At the Boltzmann equation in r²SCAN level, CsScTi2O6 (Imm2) (temperature: 300) shows a directionally averaged lattice contribution to the thermal conductivity at room temperature (DFT, r2SCAN) of 3.52 W/(m·K), a lowest principal lattice thermal conductivity at room temperature from the phonon Boltzmann equation with r2SCAN force constants of 0.53 W/(m·K), a max-to-min anisotropy ratio of the phonon thermal conductivity at room temperature from r²SCAN BTE calculations of 10.53, a mean fractional phonon linewidth at room temperature from r²SCAN Boltzmann transport calculations of 3.6 % and an off-diagonal fraction κOD/κL at room temperature (BTE, r2SCAN) of 17 %. At the PBEsol level, NbN (P-62m) shows a square-wire resistivity ρ (w = 8 nm, T = 300 K) of 34.5 μΩ·cm. According to r²SCAN+rVV10, LiCaP (P4/nmm) has a crystallographic density Dx of 2.27 g/cc, an energy relative to the most stable decomposition products of 18 meV/atom and a cohesive energy per atom of 3.65 eV/atom. According to r2SCAN, LuRhPtSn (F-43m) has a total magnetic moment per atom of 0.0 μB per atom. At the r²SCAN+rVV10 level, Rb2ZnO2 (Cmcm) shows an enthalpy of formation of -1.4 eV/atom. At the r2SCAN level, La3ThPt3 (R-3c) shows a Fermi velocity of 2.33 10⁵ m/s. At the r²SCAN+rVV10, averaged at 300 K level, InSn2I5 (I4/mcm) shows an avg. mh* of 0.72 m_0. At the PBEsol level, Nb4C3 (Pm-3m) shows an electron-phonon resistivity at 300 K of 64 μΩ·cm. At the r2SCAN level, YbMg4S5 (I4/m) shows a V/N of 19 Å³ per atom. According to r²SCAN+rVV10, α-titanium nitride iodide has a calculated electronic band gap of 0.1 eV. At the r²SCAN with the coupling to phonons level, AuTl2 (I4/mcm) shows a r2SCAN Sommerfeld coefficient of 4.71 mJ/(mol K²). According to r²SCAN with the coupling to phonons, Th2SnPo (R-3m) has a r2SCAN Sommerfeld coefficient of 6.66 mJ/(mol K²). At the r²SCAN+rVV10 level, BaPd2P4 (I4/mmm) shows a crystallographic density Dx of 5.70 g/cc, an energy relative to the most stable decomposition products of 7 meV/atom, a cohesive energy per atom of 4.38 eV/atom and a DOS(EF) of 0.24 per eV per atom. At the r²SCAN+D4 level, GePSeS2 (P2_1/c) shows a static k value of 13. According to r2SCAN, PrCo3O6 (Cm) has an enthalpy of formation of -1.9 eV/atom. At the r2SCAN level, LaZnBO4 (I-4) shows an enthalpy of formation of -2.7 eV/atom. As measured, CdS (P63mc) has a formation enthalpy of -161.9 kJ/mol (single crystal, 298 K). At the optB86b-vdW level, wurtzite CdS (P63mc) shows an enthalpy of formation of -0.6 eV/atom. At the r²SCAN+rVV10 level, Cd4GeI4 (I-4) shows a V/N of 38 Å³ per atom. At the an optimally tuned hybrid (PBE-based) level, HfZrO4 (Pc) shows an optimally tuned short-range exact-exchange fraction of 24.9 % and a spatial spread of the Wannier orbital on which the hybrid functional is tuned of 1.09 Å². At the r²SCAN+rVV10 with independent particles and HSE06's gap, at long wavelengths level, Al4Si4C7 (R-3m) shows an IPA birefringence Δn(0) in the static limit of 0.143 and a long-wavelength refractive index (IPA) of 2.57. At the r2SCAN level, LiZnGa (P6_3/mmc) shows a V/N of 16 Å³ per atom. According to r²SCAN+rVV10, Sb2As2Se5I2 (C2) has a V/N of 30 Å³ per atom. As measured, Cu2CdGeS4 (orthorhombic, Pmn21) has a density of 4.6 g/cm³ (from X-ray cell). At the r²SCAN+rVV10 level, copper cadmium germanium sulfide (Pc) shows a crystallographic density Dx of 4.67 g/cc, an energy relative to the most stable decomposition products of 10 meV/atom and a cohesive energy per atom of 3.75 eV/atom. According to r²SCAN+rVV10, CsCuMoSe4 (I-4) has a total magnetic moment per atom of 0.0 μB per atom.